DFT results

formula, space group, method, bulk modulus [GPa]
tetragonal Ag2Ni5Zr, I4/mmm, MACE-MPA-0 (machine-learned potential), 148